Calculated properties

Formula	Space group	Case	Functional	Remark	on-site force constant of K along the softest direction [eV/Å²]	on-site IFC of K (intermediate axis) [eV/Å²]	on-site IFC of K (stiffest axis) [eV/Å²]
2H-AlN	-	K$_\text{Al}$, q = -2	HSE	-	11.4	11.4	11.7
C	No. 227	K$_\text{C}$, charge state +1, 2 unpaired electrons	HSE	from a small supercell, whose images affect the defect strongly; rough, as it relaxed to another structure than r2SCAN's; that move may be an artifact of one k-point; one k-point may split these falsely by several percent	22.8	22.9	24.4